Task: estimate the r2SCAN ΔSCF result for a Ta atom (bonded to 6 N at 2.16 to 2.37 Å; 4.4 Å into the electrode from the electrode's outer plane) in a stack of amorphous HfO2 between TaN(001) electrodes (remark: atoms' shifts narrowly missed their lab check; one small model of the interface).
Answer: Fermi-referenced Ta 4f binding energy of the solid minus the vacuum-referenced value for TaF₅ gas -11.79 eV and EB(Ta 4f) − mean EB(Ta 4f, electrode interior) -0.03 eV